Computed values

formula & space group & system & theory & remark & ΔHf [eV atom⁻¹] & measured \\
\hline
Cs2Zn2SbP & #187 & P-6m2 site ordering, fraction of unlike pairs = 50% & DFT-PBEsol & - & -0.36 & - \\
Na2MnI6 (sodium manganese iodide) & #225 & - & DFT-PBEsol & - & -0.80 & - \\
Ti2Si2O7 & #12 & - & vdW-DF-cx & doubtful: it includes the strain energy of another functional's geometry & -2.87 & - \\
CaMg2S3 (calcium magnesium sulfide) & #12 & - & DFT-HSE06 & - & -1.81 & - \\
TaHf2C2 & R-3m & - & optPBE-vdW & - & -0.79 & - \\
PbZnSSe & #160 & - & DFT-PBEsol & - & -0.47 & - \\
GeS2 & P63/mmc & - & r2SCAN+D3(BJ) & - & 0.04 & GeS2 (phase not stated): formation enthalpy = -125.4 kJ/mol, or -0.4332 eV/atom (298 K) \\
Al2TeSe2 & #1 & - & PET-OMat-S (machine-learned potential) & - & -0.70 & - \\
Zr2MoSi2 & P4/mbm & - & SG4 & - & -0.92 & - \\
Cu2SiSe3 & #14 & - & DFT-r2SCAN & - & -0.30 & - \\
antiperovskite Ca3SnO & #221 & - & RPA@r2SCAN & doubtful: it includes the strain energy of another functional's geometry & -1.75 & - \\
Nb3C2 & Cmcm & - & DFT-HSE06 & - & -0.58 & - \\
KInSe2 (potassium indium selenide) & #122 & - & PET-MAD-S 1.6+D3(BJ) (machine-learned potential) & - & -1.09 & - \\
AgIn2AsSe2 & I-4m2 & - & MS0 & - & -0.36 & - \\
CoNi5Si6 (cobalt nickel silicide) & #25 & - & DFT-PBEsol & - & -0.56 & - \\
VSSe & #8 & ferromagnetic order & MS0 & doubtful: it includes the strain energy of another functional's geometry & -0.84 & - \\
Ti2Cu3Al & Cmmm & - & DFT-HSE06 & doubtful & -0.15 & - \\
BaCa2Zn2CdSn & R3m & - & LAK & doubtful: it includes the strain energy of another functional's geometry & -0.31 & - \\
Pb4Zn2Se3Te3 & #12 & - & SOGGA & - & -0.31 & - \\
HfZr2STe5 & #8 & - & DFT (LDA) & doubtful: it includes the strain energy of another functional's geometry & -0.98 & - \\
PbAg2GeO4 & #23 & - & DFT (LDA) & doubtful: it includes the strain energy of another functional's geometry & -1.05 & - \\
ScMnIr & Imma & - & DFT-PBEsol & - & -0.64 & - \\
TiMoN2 (titanium molybdenum nitride) & #194 & - & DFT-r2SCAN & - & -1.15 & - \\
RbKSc2Sb2O & #107 & - & SevenNet-l3i5 (machine-learned potential) & - & -1.28 & - \\
V2AlB2 (vanadium aluminum boride) & #65 & - & DFT-r2SCAN & doubtful: it includes the strain energy of another functional's geometry & -0.64 & - \\
Sc2Re2BC2 & #1 & - & DFT-HSE06 & - & -0.46 & - \\
Sc6FeSe2 (scandium iron selenide) & #189 & - & mBEEF & - & -0.71 & - \\
titanium nitride & #221 & - & MS2 & doubtful: it includes the strain energy of another functional's geometry & -0.77 & TiN (fcc, Fm-3m): formation enthalpy = -338 kJ/mol \\
Cd6ZnS3Te4 & #160 & - & DFT-PBEsol & - & -0.44 & - \\
Hf-Zn-Al compound Hf5Zn4Al & #123 & - & DFT-r2SCAN & - & -0.24 & - \\
thortveitite-type zinc pyrophosphate & - & - & DFT-PBEsol & - & -2.06 & Zn2P2O7 (C2/c): formation enthalpy = -600 kcal/mol (single crystal, 298.15 K) \\
Hf2ZrSnO8 & P-42m & - & mBEEF & - & -3.24 & - \\